Crystal & Space group & Method & ΔE (vs. Pn-3m phase) [meV atom⁻¹] \\
\hline
Cu$_2$O & Cmcm & r²SCAN & 92.91 \\